According to DFT (r2SCAN), Bi₅SbO₈S (space group P1) (remark: doubtful: the cell and its end members may not have kept one structure) has a ΔE_mix vs. R3̄ Bi₆O₈S and R3̄ Sb₆O₈S of -7.533 meV/atom.